Formula  Symmetry  System  Theory  Remark  Computed band gap [eV]
Ga<sub>3</sub>AlBSb<sub>5</sub>  #160  +3% equibiaxial strain in (0001), other strain components zero  DFT-r2SCAN  -  0.0
BaBF<sub>5</sub>  #31  +1.5% equibiaxial strain in (001), other strain components zero  DFT-HSE06  -  9.7
zinc indium selenide (Zn<sub>3</sub>In<sub>2</sub>Se<sub>6</sub>)  #146  uniaxial ε_[11-20] = +2.25%, ε<sub>⊥</sub> = 0  HSE12  -  2.2
NbTaS2Se2  C2/m  -  HSE06+D3(BJ)  -  0.0
antiperovskite La<sub>3</sub>InN  #221  biaxial ε<sub>∥</sub> = +1.5%, (001) plane  WC+SOC  -  0.0
GeTi<sub>4</sub>S<sub>7</sub>Se<sub>3</sub>  #156  at the lattice parameters of GeSn<sub>4</sub>S<sub>7</sub>Se<sub>3</sub>  r²SCAN+rVV10  doubtful: the gap is so narrow that the bands may be crossed or inverted  0.1
Sn<sub>2</sub>GeC  #122  -  r²SCANh  -  0.5
YCu2BiO2Se2  Cmm2  P4mm order  DFT-HSE06  -  1.4
BaFI  #129  at the lattice parameters of BaFBr  HSEsol  -  4.4
chromium niobium hafnium nitride (Cr<sub>3</sub>NbHf<sub>2</sub>N<sub>6</sub>)  #156  external pressure of 7.5 GPa  PBEsol+DMFT  -  0.0
C<sub>10</sub>H<sub>10</sub>Br<sub>6</sub>IN<sub>2</sub>P  #12  -  DD-PBE0  -  2.5
ruthenium copper oxide (RuCuO<sub>3</sub>)  #148  at the lattice parameters of FeCuO<sub>3</sub>  optPBE-vdW  -  0.0